First-principles data

| crystal | symmetry | theory | result |
|---|---|---|---|
| InGa2AlAs4 | R3m | r2SCAN meta-GGA | lowest zone-centre optic mode frequency (negative when imaginary) 44.09 1/cm; directionally averaged lattice thermal conductivity κL at 300 K 20.26 W/(m K); κph(300 K) perpendicular to the c axis 23.70 W/(m K); Tr(κL)/3 at 300 K with zero isotopic mass variance 20.48 W/(m K) |
| BeHg4Te5 | I-4 | PET-OMAD-S+D3(BJ) (machine-learned potential) | lowest zone-centre optic mode frequency (negative when imaginary) 23.91 1/cm |